Computed values

r²SCAN predicts that BaCaRuO4 [I4mm] has a N(E) within ~0.4 eV of E_F of 0.243 states/eV per atom, a spin polarization around the Fermi energy of -75.64 % and a maximum local spin moment of 1.098 Bohr magnetons. PBE gives P_{Sn} in trigonal SnGe3 [P3m1, no. 156] (25% P-doped) a N(E) within ~0.4 eV of E_F of 0.238 states/eV per atom. PBEsol gives C_{N} (site 2 of 3) in rhombohedral Ti4HfN5 [R-3m, no. 166] (1 out of 20) a N(E) within ~0.4 eV of E_F of 0.374 states/eV per atom. optB88-vdW gives V_{Mo}^× in monoclinic MoWTe4 [P2_1/m, no. 11] (24-atom supercell) a N(E) within ~0.4 eV of E_F of 0.430 states/eV per atom.